DFT results

formula, case, theory, remark, 0 K thermochemical limit for the reaction [eV]
"dissociative electron ionisation of an isolated FeF₂(CO) molecule into FeF(CO)⁺, atomic fluorine and 2 outgoing electrons", -, r2SCAN-D4//ωB97X-D3(BJ), not checked against measurements, 13.00
gas-phase dissociative electron attachment e⁻ + C3H6 → allyl + H⁻, "parent molecule: propene, allyl: allyl radical", PBE0-D3(BJ)//ωB97X-D3(BJ), not checked against measurements, 2.94
gas-phase ion-pair formation e⁻ + InHEt → InEt⁺ + H⁻ + e⁻, -, r2SCAN-D4//ωB97X-D3(BJ), not checked against measurements, 7.68
the gas-phase dissociative electron attachment e⁻ + AlCl3(py) → AlCl2(py) + Cl⁻, py: pyridine, ωB97M-V//ωB97X-D3(BJ), not checked against measurements, 1.88
"OH⁻ formation from gaseous VO(OH)₃ by electron-induced ion-pair dissociation, leaving VO(OH)₂⁺", -, CCSD(T)//ωB97X-D3(BJ), not checked against measurements; some of this molecule's thresholds have a large triples correction, 11.12
gas-phase dissociative electron attachment e⁻ + TMCTS → C3H13O4Si4 (SMILES C[SiH]1O[SiH]O[SiH](C)O[SiH](C)O1) + CH3⁻, "parent molecule: 2,4,6,8-tetramethylcyclotetrasiloxane", PBE0-D3(BJ)//ωB97X-D3(BJ), not checked against measurements, 3.98
gas-phase dissociative ionization e⁻ + GaMe3(C2H4) → GaMe3 + C2H4⁺ + 2 e⁻, -, PBE0-D3(BJ)//ωB97X-D3(BJ), not checked against measurements, 10.43
"dissociative (e,2e) ionization of gas-phase TiF₄(AsH₃) to AsH₃⁺ and neutral TiF₄", -, B2GP-PLYP-D3(BJ)//ωB97X-D3(BJ), not checked against measurements, 9.85
the gas-phase ion-pair formation e⁻ + VI2 → VI⁺ + I⁻ + e⁻, -, B2GP-PLYP-D3(BJ)//ωB97X-D3(BJ), not checked against measurements, 7.63
gas-phase negative ion formation via e⁻ + BaCl₂ → BaCl + Cl⁻, -, CCSD(T)//ωB97X-D3(BJ), not checked against measurements, 1.41
the gas-phase dissociative ionization e⁻ + BCl3(PMe3) → BCl2(PMe3)⁺ + Cl + 2 e⁻, -, PBE0-D3(BJ)//ωB97X-D3(BJ), not checked against measurements, 10.00
the gas-phase dissociative ionization e⁻ + Sn(CH2SiMe3)Cl3 → Sn(CH2SiMe3)Cl2 + Cl⁺ + 2 e⁻, -, PBE0-D3(BJ)//ωB97X-D3(BJ), not checked against measurements, 16.67
gas-phase reaction e + BClI₂ → BI₂ + Cl⁺ + 2e, -, PBE0-D3(BJ)//ωB97X-D3(BJ), not checked against measurements, 17.87
"electron-induced breakup of a free Mn(CO) molecule into atomic manganese, the CO⁺ cation and 2 outgoing electrons", -, CCSD(T)//ωB97X-D3(BJ), not checked against measurements, 14.01
the gas-phase dissociative electron attachment e⁻ + SiHFBrI → SiHFBr⁻ + I, -, B2GP-PLYP-D3(BJ)//ωB97X-D3(BJ), not checked against measurements, 1.07
gas-phase dissociative electron attachment e⁻ + allyl → CH2=C=CH2 + H⁻, parent molecule: allyl radical, r2SCAN-D4//ωB97X-D3(BJ), not checked against measurements, 1.89
AlBrI⁻ formation by electron attachment to gas-phase AlBrI₂ with loss of a neutral iodine atom, -, ωB97M-V//ωB97X-D3(BJ), not checked against measurements, 0.66
SnF₂⁻ formation by electron attachment to gas-phase SnHF₂ with loss of a neutral hydrogen atom, -, CCSD(T)//ωB97X-D3(BJ), not checked against measurements, -0.28
the gas-phase ion-pair formation e⁻ + CrO(OH) → Cr(OH)⁺ + O⁻ + e⁻, -, CCSD(T)//ωB97X-D3(BJ), not checked against measurements; some of this molecule's thresholds have a large triples correction, 11.80
electron attachment to an isolated WCl₅(SH) molecule with dissociation into neutral WCl₅ and the SH⁻ anion, -, r2SCAN-D4//ωB97X-D3(BJ), not checked against measurements, -0.60
gas-phase ion-pair formation e⁻ + Si2H5(NiPr2) → SiH3SiHN(CH(CH3)2)2⁺ + H⁻ + e⁻, parent molecule: (diisopropylamino)disilane, r2SCAN-D4//ωB97X-D3(BJ), not checked against measurements, 8.66
the gas-phase dissociative ionization e⁻ + Rh(NH2)(OAc)2 → Rh(NH2)(OAc)⁺ + OAc + 2 e⁻, -, B2GP-PLYP-D3(BJ)//ωB97X-D3(BJ), not checked against measurements, 11.34
the gas-phase dissociative ionization e⁻ + SnFCl → SnF⁺ + Cl + 2 e⁻, -, ωB97M-V//ωB97X-D3(BJ), not checked against measurements, 11.26
gas-phase negative ion formation via e⁻ + RuI₂(CO)₃ → RuI(CO)₃ + I⁻, -, B2GP-PLYP-D3(BJ)//ωB97X-D3(BJ), not checked against measurements, -0.74
MgI⁻ formation by electron attachment to gas-phase MgClI with loss of a neutral chlorine atom, -, r2SCAN-D4//ωB97X-D3(BJ), not checked against measurements, 3.10
B(CO)⁻ formation by electron attachment to gas-phase BH(CO) with loss of a neutral hydrogen atom, -, CCSD(T)//ωB97X-D3(BJ), not checked against measurements, 2.57
gas-phase reaction e + NH₂Br → NH₂ + Br⁺ + 2e, -, B2GP-PLYP-D3(BJ)//ωB97X-D3(BJ), not checked against measurements, 13.70
"dissociative (e,2e) ionization of gas-phase Ga(SH)₃ to SH⁺ and neutral Ga(SH)₂", -, PBE0-D3(BJ)//ωB97X-D3(BJ), not checked against measurements, 13.76
the gas-phase dissociative ionization e⁻ + S2F2 → SSF + F⁺ + 2 e⁻, parent molecule: disulfur difluoride, PBE0-D3(BJ)//ωB97X-D3(BJ), not checked against measurements, 20.52
neutral loss of NH₂ on electron ionization of gaseous SiF(NH₂) (products: SiF⁺ + NH₂ + 2 e⁻), -, ωB97M-V//ωB97X-D3(BJ), not checked against measurements, 11.86
GeCl⁻ formation by electron attachment to gas-phase GeOCl with loss of a neutral oxygen atom, -, CCSD(T)//ωB97X-D3(BJ), not checked against measurements, 2.77
the gas-phase dissociative electron attachment e⁻ + HfCl(NH2)2 → HfCl(NH2) + NH2⁻, -, CCSD(T)//ωB97X-D3(BJ), not checked against measurements; the spin-orbit correction may lower a closed shell slightly too much, 3.58